Calculated properties

Cu$_2$O(100) with a bridging OH density of 5.6 nm⁻², as a model of the native oxide on Cu, MoCl5 adsorbed on a full inhibitor layer of ethanol (bound by EtOH + OH* → C2H5O* + H2O; 5.6 per nm²), 1.43 nm² cell / transition-state theory on optB88-vdW//r2SCAN+rVV10 (remark: not checked against measurements; the adsorbed precursor is ionized, so this holds only at about one per cell; with estimated vibrations) / Arrhenius desorption activation energy of the intact molecule at 400 °C 0.93 eV / base-10 logarithm of the rate constant for desorption of the intact molecule in s⁻¹ at 250 °C 7.5 / base-10 logarithm of the rate constant for desorption of the intact molecule in s⁻¹ at 400 °C 9.6 / base-10 logarithm of the rate constant for desorption of the intact molecule in s⁻¹ at 550 °C 10.8
electron-impact fragmentation of CF$_2$Cl$_2$ gas into the cation CF$_2$Cl⁺ and the atomic anion Cl⁻ / ωB97M-V//ωB97X-D3(BJ) (remark: not checked against measurements) / thermochemical onset at 0 K 8.31 eV
a-La$_2$Si$_2$O$_7$, reaction La-O + H2O → La-OH + H-O of one molecule with one La-O bond, at one 2.43 Å bond picked as typical, with the attacked La bonded to 8 O, and the leaving O to 1 Si and 2 La at angles of 108° and 157° to the bond / r2SCAN+rVV10 (remark: a learned potential made the glass; other bonds change too) / zero-point vibrational energy correction for the pre-reactive complex with respect to the separated molecule and glass 0.11 eV / ZPVE contribution to the reaction energy ΔE$_r$ (w.r.t. the gas-phase reactant and guest-free glass) 0.09 eV
hexagonal TaSi$_2$ (space group P6$_2$22, hexagonal), stoichiometric crystal / r2SCAN + transition-state theory with r2SCAN vibrations (remark: this method missed its lab check on diffusion in compounds; a lower path may exist) / E$_a$(Ta, ∥ c, 300 °C) for net transport, non-tracer 5.62 eV / lg D of Ta parallel to c at 100 °C, mass-transport diffusivity rather than tracer diffusivity, D in cm² s⁻¹ -76.4 / lg D of Ta parallel to c at 300 °C, mass-transport diffusivity rather than tracer diffusivity, D in cm² s⁻¹ -49.9 / lg D of Ta parallel to c at 400 °C, mass-transport diffusivity rather than tracer diffusivity, D in cm² s⁻¹ -42.6 / D$_0$,c(Ta), net-transport diffusivity, not tracer 0.3 cm²/s / c-axis diffusion activation volume of Ta for net transport, not tracer diffusion 1.22 atomic volumes
SiO$_2$/Si(110) interface, Si atom (bonded to 3 Si at 2.31 to 2.33 Å; 0.0 Å from the defect's centre; 1.0 Å into the Si from the interface) at a Si dangling bond (backed by three Si, a centre of the Pb family) (charge +1; 1.0 Å into the Si from the interface) in a stack / HSE06 (remark: one small model of the interface) / IAO partial charge on Si in the ground state 0.15 e
β-Si$_3$N$_4$, C$_\text{Si}$–C$_\text{N}$ center, charge 0, spin 1/2, on the N site with 3 Si at a mean 1.73 Å, about Cs symmetry, nucleus: Si with 4 N at 1.72 to 1.77 Å, 4.03 Å from the atom with the most spin, mean of 2 alike / HSE06 (remark: the isotropic part lacks core polarization) / smallest-magnitude principal value of the ²⁹Si hyperfine tensor -3.24 MHz / middle principal silicon-29 HFC value by magnitude -3.37 MHz / ²⁹Si principal hyperfine coupling constant of largest magnitude -5.25 MHz
charge-compensated Gd-doped tetragonal Hf$_{0.5}$Zr$_{0.5}$O$_2$ (P42/nmc) with Gd on 6.25% of cation sites and vacancies on 1.56% of O sites, clamped to the polar phase's (111) plane at +1% biaxial strain, in its own lowest orientation, one quasi-random Hf15Zr15Gd2O63 cell / LDA (remark: the same calculation in r2SCAN+rVV10 missed its lab check; the tetragonal cell is distorted, and is tetragonal only on average) / energy relative to the polar orthorhombic Pca2_1 film 10.4 meV per formula unit
Mn at the Σ3 (112)[1$\bar{1}$0] symmetric tilt grain boundary (coherent twin) in bcc Mo, substituting for Mo, 2.74 solute atoms per nm² / LDA + Landauer transport (remark: the same calculation in r2SCAN missed its lab check on pure metals' clean boundaries; the functionals differ widely on the added resistance; what a magnetic solute adds depends strongly on the functional; the functionals differ on the solute's moment; may not be converged) / solute-induced increase in specific grain boundary resistance 0.054 fΩ m² / areal resistance 0.692 fΩ m² / mean probability of electron backscattering at the interface 46.5 % / ballistic Landauer conductance per unit area 0.6715 ×10¹⁵ S/m²
Cl interstitial in amorphous InGaZnO$_4$, at a site where it rests at charge -1 as a chloride ion, with Cl bonded to Zn at 2.35 Å, In at 2.49 Å, Fermi level at the conduction band minimum, against ½Cl2 / HISS (remark: a learned potential made the glass; not checked against measurements; one site in one model) / defect formation energy E^f[X^q] for q = -1 -1.57 eV
gas-phase reaction PMe2(OMe) → PMe2 + OMe / a collision-limit estimate on r2SCAN-D4//PBE0-D3(BJ) (remark: not checked against measurements) / upper limit of log10 k∞ (k∞ in s⁻¹) at 200 °C -16.7 / upper limit of log10 k∞ (k∞ in s⁻¹) at 300 °C -10.6 / upper limit of log10 k∞ (k∞ in s⁻¹) at 400 °C -6.2
non-crystalline In–Ga–Zn oxide with [In]:[Ga]:[Zn] = 5:1:6, O atom (bonded to 3 In and 1 Zn; 2.74 Å from the defect) at interstitial H (charge -1; as H on metal; nearest metals In at 1.9 Å, Zn at 1.9 Å, Zn at 2.4 Å, In at 2.5 Å and Ga at 3.2 Å) / r2SCAN (remark: such values missed their lab check; a learned potential made the glass; usually not the lowest form at this charge) / ¹⁷O QCC (C_Q) 2.55 MHz / EFG asymmetry parameter η 0.47
amorphous SiO$_2$ surface with 2.1 trimethylsiloxy and 2.1 OH groups per nm², band of the symmetric Si-O stretch of OH bonded to Si (mixed with the bend of OH bonded to Si; motion of the slab's own bonds; one mode per cell), 1.5 nm² cell / PBEsol (remark: not checked against measurements; one small patch, and a learned potential made the glass) / per-cell infrared absorption intensity for light polarized normal to the surface 0.1 km/mol